Calculated properties

gaseous GeH3(CF3), name: (trifluoromethyl)germane by ωB97M-V//ωB97X-D3(BJ) (remark: not checked against measurements) → vertical ionization energy 11.84 eV, adiabatic ionization energy 10.44 eV
gaseous ZrF4(NCMe), name: (acetonitrile)tetrafluorozirconium by B2GP-PLYP-D3(BJ)//ωB97X-D3(BJ) (remark: not checked against measurements) → vertical ionization energy 13.49 eV, adiabatic ionization energy (the cation is rearranged) 11.22 eV, adiabatic electron affinity 0.63 eV, anion vertical detachment energy 2.28 eV
gaseous InCl2Br, name: bromodichloroindium by CCSD(T)//ωB97X-D3(BJ) (remark: not checked against measurements) → vertical ionization energy 11.20 eV, adiabatic ionization energy 10.70 eV, vertical electron affinity 1.16 eV, adiabatic electron affinity 2.41 eV, anion vertical detachment energy 3.43 eV
gaseous AlMe2(SMe), name: (methanethiolato)dimethylaluminium by ωB97M-V//ωB97X-D3(BJ) (remark: not checked against measurements) → vertical ionization energy 9.02 eV, adiabatic ionization energy 8.56 eV, adiabatic electron affinity 0.03 eV, anion vertical detachment energy 0.89 eV
gaseous Si(NEtMe)(OMe)3, name: (ethylmethylamino)trimethoxysilane by ωB97M-V//ωB97X-D3(BJ) (remark: not checked against measurements) → vertical ionization energy 8.33 eV, adiabatic ionization energy 7.61 eV
gaseous SiH(CF3), name: hydrido(trifluoromethyl)silicon by PBE0-D3(BJ)//ωB97X-D3(BJ) (remark: not checked against measurements) → vertical ionization energy 9.89 eV, adiabatic ionization energy 9.33 eV, vertical electron affinity 1.76 eV, anion vertical detachment energy 1.97 eV
gaseous Co(OAc), name: (acetato)cobalt by ωB97M-V//ωB97X-D3(BJ) (remark: not checked against measurements) → vertical ionization energy 7.56 eV, adiabatic ionization energy 7.30 eV, vertical electron affinity 0.83 eV, adiabatic electron affinity (the anion is rearranged) 1.08 eV
gaseous PbCl, name: lead monochloride by PBE0-D3(BJ)//ωB97X-D3(BJ) (remark: not checked against measurements) → vertical ionization energy 7.51 eV, adiabatic ionization energy 7.44 eV, vertical electron affinity 1.10 eV, adiabatic electron affinity 1.25 eV, anion vertical detachment energy 1.32 eV
gaseous Mo(CO)3(PF3), name: tricarbonyl(trifluorophosphine)molybdenum by ωB97M-V//ωB97X-D3(BJ) (remark: not checked against measurements) → vertical ionization energy 8.30 eV, vertical electron affinity 1.42 eV, adiabatic electron affinity 1.73 eV, anion vertical detachment energy 1.96 eV
gaseous MoF2(OH), name: difluoro(hydroxo)molybdenum by ωB97M-V//ωB97X-D3(BJ) (remark: not checked against measurements) → vertical ionization energy 9.34 eV, adiabatic ionization energy 8.68 eV, vertical electron affinity 0.83 eV
gaseous AuCl3, name: gold trichloride by r²SCAN-D4//ωB97X-D3(BJ) (remark: not checked against measurements; an electronic state is unsure) → vertical ionization energy 10.44 eV
gaseous WCl5(OMe2), name: pentachloro(dimethyl ether)tungsten by B2GP-PLYP-D3(BJ)//ωB97X-D3(BJ) (remark: not checked against measurements) → vertical ionization energy 7.90 eV, adiabatic ionization energy 7.79 eV, vertical electron affinity 2.79 eV, adiabatic electron affinity 3.04 eV, anion vertical detachment energy 3.22 eV
gaseous SiBr(NMe2)3, name: bromotris(dimethylamino)silane by B2GP-PLYP-D3(BJ)//ωB97X-D3(BJ) (remark: not checked against measurements) → vertical ionization energy 8.30 eV, adiabatic ionization energy 7.49 eV
gaseous TiCl2(NEt2), name: dichloro(diethylamido)titanium by ωB97M-V//ωB97X-D3(BJ) (remark: not checked against measurements) → vertical ionization energy 7.83 eV, adiabatic ionization energy (the cation is rearranged) 7.43 eV, vertical electron affinity 0.79 eV, adiabatic electron affinity 1.36 eV, anion vertical detachment energy 1.78 eV
gaseous GaMe2(OiPr), name: isopropoxodimethylgallium by CCSD(T)//ωB97X-D3(BJ) (remark: not checked against measurements) → vertical ionization energy 9.63 eV, adiabatic ionization energy 8.84 eV, adiabatic electron affinity 0.06 eV, anion vertical detachment energy 0.99 eV
gaseous InMe(SMe), name: (methanethiolato)(methyl)indium by B2GP-PLYP-D3(BJ)//ωB97X-D3(BJ) (remark: not checked against measurements) → vertical ionization energy 7.18 eV, adiabatic ionization energy 6.29 eV, vertical electron affinity 1.36 eV, adiabatic electron affinity 1.84 eV, anion vertical detachment energy 2.09 eV